Computed values

DFT-LDA predicts that tetragonal Sc2IrPt(110) surface (P4/mmm) (4.5 Å film) has a calculated band gap of 0.0 eV.
AM05 gives a Zn_Pd center in pyrite-type palladium diselenide (1 in 8) (remark: doubtful: it includes the strain energy of another functional's geometry) a substitution energy of 0.1 eV.
MS0 gives In substituting for Al (site 4 of 6) in GaAl6P6Sb (Cm) (1 in 18) (remark: doubtful: it includes the strain energy of another functional's geometry) a substitution energy of 1.0 eV.
GGA-PBEsol predicts that a sheet of Hf2TiS5Se has an ionization energy of 5.9 eV.
r²SCAN gives Sn substituting for Si (site 1 of 2) in La2PtAl6Si4 (R-3m) (1 in 16) a density of states within about 0.4 eV of the Fermi level of 0.266 states/eV per atom.
HSE predicts that monoclinic CaPt3B (Pm) has a density of states within about 0.4 eV of the Fermi level of 0.276 states/eV per atom.
HSE gives a (100) film of BaRuZnP (about 8 Å thick (on the ordered crystal's own axes), with Ni for the outermost Ru) a density of states within about 0.2 eV of the Fermi level of 0.323 states/eV per atom.
PET-OMAD-S (machine-learned potential) predicts that tetragonal BaIr2BAs (I4mm) has an energy of formation of -0.5 eV/atom.
HSE gives hexagonal MgYAl(10-10) surface (P-62m) (12.6 Å film) a density of states within about 0.2 eV of the Fermi level of 0.547 states/eV per atom.
GGA-PBEsol gives orthorhombic Pd3In2As(100) surface (Cmc21) (11.6 Å film) a work function of 4.3 eV.
PET-OMAD-S (machine-learned potential) gives orthorhombic Ca2AgN (Cmcm) an energy of formation of -0.7 eV/atom.
rVV10 predicts that a sheet of HfZrVS6 (P312) (2 layers) has a density of states within about 0.2 eV of the Fermi level of 0.526 states/eV per atom, a spin polarisation near the Fermi level of 99.83 % and a largest spin moment on one atom of 1.042 μB.
GGA-PBEsol gives monoclinic RbTl3La2In2O8 (C2/m) a hole mass (harmonic mean over directions) of 1.125 m_e.
r2SCAN+SOC gives a Va_Se^× center (site 2 of 6) in trigonal Hf4PtSe6Te4 (P3m1) (45-atom cell, from the pure elements) (remark: doubtful: it includes the strain energy of another functional's geometry) a defect formation energy of 3.9 eV.
r²SCAN gives a Pd_Ir center (next to 4 In and 8 Ir) in tetragonal Ir6InAl (P4/mmm) (1 in 24) a substitution energy of -0.6 eV.
GGA-PBEsol predicts that InGa2AlO6 (R-3) has an elastic Debye temperature of 595.9 K.
rVV10 gives a sheet of hexagonal vanadium(IV) selenide (P63/mmc) (4 layers) a net moment of 0.3 μB/atom.
DFT-LDA predicts that the (11-20) surface of wurtzite MnTe (P63mc) (4.4 Å film) (remark: not the ground state) has a largest spin moment on one atom of 4.271 μB.
PBEsol+DMFT gives tetragonal Ba4CuAgAu2O8 (I4/mmm) (remark: doubtful: the cells may be in different spin or electronic states, so their differences needn't come from the stated change) a largest lasting moment of a d shell in the paramagnet of 0.095 μB and a largest instantaneous moment of a d shell of 0.792 μB.
r²SCAN predicts that Pd2Ni (C2/m) has a net moment of 0.5 μB/atom.
HSE gives tetragonal Sc10Ag8SnSi (I4/mmm) an energy of formation of -0.3 eV/atom.
GGA-PBEsol predicts that a Va_Ir^× center in monoclinic IrPt3Ge4 (Pm) (32-atom cell, from the pure elements) has a defect formation energy of 1.0 eV.
GGA-PBEsol gives orthorhombic Hf3ZrNi4Au2 (Amm2) a density of states within about 0.4 eV of the Fermi level of 0.632 states/eV per atom and an energy of mixing from Hf2Ni2Au and Zr2Ni2Au in the P4/mbm structure of 0.817 meV/atom.
optB86b-vdW predicts that a neutral Si-on-Bi antisite in a sheet of SiBiTe3 (30-atom cell) (remark: doubtful) has a net spin moment of the cell of 0.498 μB and a largest spin moment on one atom of 0.071 μB.